Simulation summary

Calculations on the reaction O-Si(OMe)3* + H2O → O-Si(OH)(OMe)2* + MeOH (co-reactant's ligand exchange; following O-H* + Si(OMe)4 → O-Si(OMe)3* + MeOH; the grafted Si is bonded to one O of the surface) on α-cristobalite SiO2(101) with 4.9 single silanols per nm² (1.63 nm² cell) with transition-state theory on RPBE//r2SCAN+rVV10 (remark: r2SCAN+rVV10 missed its lab check on barriers; a higher saddle may lie on the way) yield a log10 of the rate constant (s⁻¹) for reaction from the adsorbed state at 300 °C of -2.8 and a log10 of the rate constant (s⁻¹) for reaction from the adsorbed state at 400 °C of -0.8.